## Mg₄PtSi₂ (space group R-3m)
HISS results
calculated band gap: 0.00 eV

## LaSn (space group Cmcm), (001) surface, 11.0 Å thick
HSE06 hybrid DFT results
calculated band gap: 0.00 eV

## LaRu2GeP (space group I4mm), (100) surface, 8.3 Å film
HSE06 hybrid DFT results
calculated band gap: 0.00 eV

## KCuTe (space group P63/mmc), (11-20) surface, 4.4 Å film
HSE06 hybrid DFT results
calculated band gap: 2.79 eV

## Al₂B₃As₃Sb₂ (space group Imm2), (010) surface, 5.6 Å thick
HLE17 results
calculated band gap: 0.00 eV

## Rh₂CoRu₅Ni₄ (space group Cm)
HSE06 hybrid DFT results
calculated band gap: 0.00 eV

## TiO₂ (space group P6₂22)
DFT (PBEsol) results
calculated band gap: 3.39 eV
experimental value: TiO2 (phase not stated): band gap = 3.0 eV (bulk)

## Y₄Ni₂Ru₂Ga (space group Cm)
HSEsol results
calculated band gap: 0.00 eV

## Pt₈Al (space group I4/mmm), (100) surface, 12.4 Å thick
HSEsol results
calculated band gap: 0.00 eV

## NbCo₂Cu (space group Fm-3m), (110) surface, 10.2 Å thick
DFT (PBEsol) results
calculated band gap: 0.00 eV

## GaN, thin film exposing the (110) face, thickness of about 8 Å, with substitution of the outermost Ga by Sc
vdW-DF3-opt1 results
calculated band gap: 0.57 eV

## Hf₃SiN (space group Cmcm), (110) surface, 12.9 Å thick
HSE06 hybrid DFT results
calculated band gap: 0.00 eV